Simulation summary

| Crystal | Symmetry | Method | Absorption of a small sphere in water (400 to 700 nm) [μm²/μm³] | Absorption of a small sphere in water (700 to 1350 nm) [μm²/μm³] |
|---|---|---|---|---|
| Heusler TmCu₂In | - | r²SCAN | 17 | 6.3 |
| Sc₁₂Ni₆P | Im3̄ | r²SCAN | 16 | 5.8 |
| La₄Ru₂Zn | R3̄m | r²SCAN | 13 | 5.9 |
| Sc5Ru4Pt | P4/mmm | r²SCAN | 16 | 8.3 |
| Ca₂InSi₂ | Cmmm | r²SCAN | 17 | 8.1 |
| La₂Pt₂Bi | P4/mbm | r²SCAN+rVV10 | 15 | 6.1 |
| CuScTe2 | P2/m | r²SCAN+rVV10 | 11 | 2.9 |
| HfTiSn | P6₃/mmc | r²SCAN | 16 | 5.3 |